DFT results

| crystal | system | method | remark | segregation energy from its most stable site in bulk Cu (negative if bound) (most stable site) [eV] |
|---|---|---|---|---|
| Ta at the Σ7(321)[-111] symmetric tilt GB in fcc Cu | solute coverage of 1.05 nm⁻² | RPBE | the same calculation in r2SCAN missed its lab check | -0.59 |